Computed values

At the harmonic transition-state theory on rev-vdW-DF2 level, CH3CH2I* → CH3CHI* + H* on Ru(0001) precovered with 2.0 CH2CHCHCH2/nm² (1.02 nm² surface supercell) (remark: this method missed its lab check on clean surfaces' barriers; any barrier to entering the layer is left out; only an estimate, as no saddle converged; further bonds break past the saddle) shows a common logarithm of the reaction probability per surface collision from the gas phase at 300 °C, layer blocking not included of -4.0. According to harmonic transition-state theory on RPBE//rev-vdW-DF2, dissociation of adsorbed SiHCl3 into SiHCl2* and Cl* on Ni-terminated δ-Ni2Si(100) (lattice parameters b < a < c) bearing 13.4 Si atoms per nm² (1.05 nm² surface supercell) has a log10 of the reactive sticking probability at 300 °C of -12.3. At the harmonic transition-state theory on r2SCAN+rVV10//rev-vdW-DF2 level, *MoO2Br2 → *MoOBr2 + *O on Mo(321) predosed with oxygen to 10.8 atoms nm⁻² (1.11 nm² surface supercell) (remark: the same calculation in rev-vdW-DF2 missed its lab check on clean surfaces' barriers; the barrier may be too high, as the path starts above the reactants' lowest state; the saddle has no imaginary mode on a rigid slab; the surface itself rearranges; the layer rearranges into a higher form than its reference, and a lower one may exist; may be too fast, as any rise to the separated fragments isn't counted) shows a common logarithm of the reaction probability per surface collision from the gas phase at 300 °C, layer blocking not included of 0.0. According to harmonic transition-state theory on rev-vdW-DF2, the reaction AlH3(N(CH3)3)* → AlH3* + N(CH3)3* on Al/Ir-terminated IrAl(110) precovered with 2.9 PF3 per nm² (1.02 nm² surface supercell) (remark: this method missed its lab check on clean surfaces' barriers; only an estimate, as no saddle converged; may be too fast, as any rise to the separated fragments isn't counted) has a common logarithm of the reaction probability per surface collision from the gas phase at 300 °C, layer blocking not included of 0.0. According to harmonic transition-state theory on RPBE//rev-vdW-DF2, CH3CH2OH* → CH2CH2OH* + H* on Rh(111) precovered with 3.0 CH2CHCH2/nm² (1.01 nm² surface supercell) (remark: any barrier to entering the layer is left out) has a common logarithm of the reaction probability per surface collision from the gas phase at 300 °C, layer blocking not included of -19.1. According to harmonic transition-state theory on r2SCAN+rVV10//rev-vdW-DF2, Ir(CH2CHCH2)(CO)3* → Ir(CH2CCH2)(CO)3* + H* on Ir(111) precovered with 5.6 NH/nm² (1.61 nm² surface supercell) (remark: the same calculation in rev-vdW-DF2 missed its lab check on clean surfaces' barriers; the layer has a lower arrangement that the search missed; the layer rearranges into a higher form than its reference, and a lower one may exist; the search may have missed a lower arrangement of the layer; may be too fast, as any rise to the separated fragments isn't counted) has a common logarithm of the reaction probability per surface collision from the gas phase at 300 °C, layer blocking not included of 0.0. At the harmonic transition-state theory on RPBE//rev-vdW-DF2 level, the splitting of surface-bound AlI3 into adsorbed AlI2 and one iodine adatom on the aluminum-terminated (110) face of Al3Ta precovered with 8.6 chlorine atoms per square nanometer (1.4 nm² surface supercell) (remark: the layer has a lower arrangement that the search missed; the surface itself rearranges; counts from the reactant's rearranged layer; may include a further rebuilding of the surface; may be too fast, as any rise to the separated fragments isn't counted) shows a common logarithm of the reaction probability per surface collision from the gas phase at 300 °C, layer blocking not included of -19.0. At the harmonic transition-state theory on RPBE//rev-vdW-DF2 level, the reaction SiHCl3* → SiHCl2* + Cl* on Si-terminated Mo3Si(110) precovered with 3.0 CO per nm² (1.35 nm² cell) (remark: any barrier to entering the layer is left out; DFT didn't follow the whole path) shows a common logarithm of the reaction probability per surface collision from the gas phase at 300 °C, layer blocking not included of -8.7. At the harmonic transition-state theory on optB88-vdW//rev-vdW-DF2 level, the reaction Al(CH3)3* → Al(CH3)2* + CH3* on Al-terminated RuAl(100) precovered with 11.2 CO per nm² (1.07 nm² cell) (remark: the same calculation in rev-vdW-DF2 missed its lab check on clean surfaces' barriers; the surface itself rearranges; the layer rearranges into a higher form than its reference, and a lower one may exist; the path may rise further; only an estimate, as no saddle converged) shows a common logarithm of the reaction probability per surface collision from the gas phase at 300 °C, layer blocking not included of -45.6. According to harmonic transition-state theory on rev-vdW-DF2, the reaction H2* → 2 H* on Si-terminated PtSi(011) (axes b < a < c) precovered with 12.7 Pt per nm² (1.58 nm² surface supercell) (remark: this method missed its lab check on clean surfaces' barriers; the layer has a lower arrangement that the search missed; the surface itself rearranges; counts from the reactant's rearranged layer; the layer is metastable) has a log10 of the reactive sticking probability at 300 °C of -0.5. At the harmonic transition-state theory on rev-vdW-DF2 level, bond scission in Si3H8* to give SiH3SiH2* and SiH3* on Si-terminated TaSi2(10-12) with a pre-existing F adlayer of 15.7 atoms per nm² (1.53 nm² surface supercell) (remark: this method missed its lab check on clean surfaces' barriers; the layer has a lower arrangement that the search missed; the surface itself rearranges; counts from the reactant's rearranged layer; the search may have missed a lower arrangement of the layer; may include a further rebuilding of the surface; no saddle, and the path may rise further) shows a common logarithm of the reaction probability per surface collision from the gas phase at 300 °C, layer blocking not included of -21.7. According to harmonic transition-state theory on optB88-vdW//rev-vdW-DF2, SiH3Cl(ads) → SiH3(ads) + Cl(ads) on Si-terminated tetragonal MoSi2(112), CO-precovered at 9.7 nm⁻² (1.24 nm² surface supercell) (remark: the same calculation in rev-vdW-DF2 missed its lab check on clean surfaces' barriers; the layer has a lower arrangement that the search missed; the surface itself rearranges; counts from the reactant's rearranged layer; the top may be too high, as its layer is in a higher form than the reactant's; may include a further rebuilding of the surface; only an estimate, as no saddle converged) has a common logarithm of the reaction probability per surface collision from the gas phase at 300 °C, layer blocking not included of -18.8. At the harmonic transition-state theory on RPBE//rev-vdW-DF2 level, the reaction AlI3* → AlI2* + I* on Al/Co-terminated CoAl(110) precovered with 3.3 CH2CHCH2 per nm² (0.91 nm² cell) (remark: the barrier may be too high, as the path starts above the reactants' lowest state; the saddle has no imaginary mode on a rigid slab; may be too fast, as any rise to the separated fragments isn't counted) shows a common logarithm of the reaction probability per surface collision from the gas phase at 300 °C, layer blocking not included of -20.8. At the harmonic transition-state theory on RPBE//rev-vdW-DF2 level, the reaction SiH3N(CH3)2* → SiH2N(CH3)2* + H* on Si-terminated IrSi(011) (axes b < a < c) precovered with 2.5 CH2CHCH2 per nm² (1.57 nm² cell) (remark: the layer rearranges into a higher form than its reference, and a lower one may exist; any barrier to entering the layer is left out; may be too fast, as any rise to the separated fragments isn't counted) shows a common logarithm of the reaction probability per surface collision from the gas phase at 300 °C, layer blocking not included of -20.3. At the harmonic transition-state theory on rev-vdW-DF2 level, the reaction Co(tmeda)Cl2* → Co(CH3N(CH2)CH2CH2N(CH3)CH3)Cl2* + H* on Co/Si-terminated CoSi(100) precovered with 6.4 Cl per nm² (1.56 nm² cell, tmeda: tetramethylethylenediamine) (remark: this method missed its lab check on clean surfaces' barriers; the barrier may be too low, as DFT didn't follow the whole path; any barrier to entering the layer is left out; may be too fast, as any rise to the separated fragments isn't counted) shows a common logarithm of the reaction probability per surface collision from the gas phase at 300 °C, layer blocking not included of -5.9. According to harmonic transition-state theory on optB88-vdW//rev-vdW-DF2, the reaction Cu(hfac)(cod)* → Cu(cyclo[CH2CH2CHCHCH2CHCHCH])(hfac)* + H* on Al-terminated θ-CuAl2(001) precovered with 13.7 H per nm² (1.83 nm² cell, cod: 1,5-cyclooctadiene, hfac: hexafluoroacetylacetonate) (remark: the same calculation in rev-vdW-DF2 missed its lab check on clean surfaces' barriers; the surface itself rearranges; the layer rearranges into a higher form than its reference, and a lower one may exist; may include a further rebuilding of the surface; any barrier to entering the layer is left out; may be too fast, as any rise to the separated fragments isn't counted) has a common logarithm of the reaction probability per surface collision from the gas phase at 300 °C, layer blocking not included of 0.0. According to harmonic transition-state theory on RPBE//rev-vdW-DF2, the reaction Co(acac)3* → Co(acac)2* + acac* on Si-terminated CoSi2(111) precovered with 6.1 H per nm² (1.49 nm² cell, acac: acetylacetonate) (remark: DFT didn't follow the whole path; may be too fast, as any rise to the separated fragments isn't counted) has a common logarithm of the reaction probability per surface collision from the gas phase at 300 °C, layer blocking not included of -25.9. According to harmonic transition-state theory on r2SCAN+rVV10//rev-vdW-DF2, WOF4(a) → WF4(a) + O(a) on Si-terminated t-WSi2(112) predosed to a coverage of 6.4 Cl atoms/nm² (1.24 nm² surface supercell) (remark: the same calculation in rev-vdW-DF2 missed its lab check on clean surfaces' barriers; the layer has a lower arrangement that the search missed; the saddle has no imaginary mode on a rigid slab; the surface itself rearranges; may include a further rebuilding of the surface; may be too fast, as any rise to the separated fragments isn't counted) has a common logarithm of the reaction probability per surface collision from the gas phase at 300 °C, layer blocking not included of -16.0. At the harmonic transition-state theory on RPBE//rev-vdW-DF2 level, the reaction Al(N(CH3)2)3* → Al(N(CH3)2)2* + N(CH3)2* on Al/Sc-terminated Al3Sc(111) precovered with 6.9 Cl per nm² (2.03 nm² cell) (remark: may be too fast, as any rise to the separated fragments isn't counted) shows a common logarithm of the reaction probability per surface collision from the gas phase at 300 °C, layer blocking not included of -26.0. At the harmonic transition-state theory on rev-vdW-DF2 level, the dissociation of adsorbed RhCl(CO)2 into adsorbed RhCl(CO) and CO on the Al/Rh-terminated RhAl(110) surface bearing 5.9 Cl atoms per nm² (1.01 nm² surface supercell) (remark: this method missed its lab check on clean surfaces' barriers; may be too fast, as any rise to the separated fragments isn't counted) shows a common logarithm of the reaction probability per surface collision from the gas phase at 300 °C, layer blocking not included of 0.0. At the harmonic transition-state theory on RPBE//rev-vdW-DF2 level, the reaction Si3H8* → SiH3SiH2* + SiH3* on Si-terminated C54-TiSi2(111) precovered with 4.4 CH3CH(CH3)O per nm² (1.36 nm² surface supercell) (remark: the layer has a lower arrangement that the search missed; the saddle has no imaginary mode on a rigid slab; the surface itself rearranges; counts from the reactant's rearranged layer; the top may be too high, as its layer is in a higher form than the reactant's; the search may have missed a lower arrangement of the layer) shows a common logarithm of the reaction probability per surface collision from the gas phase at 300 °C, layer blocking not included of -43.8.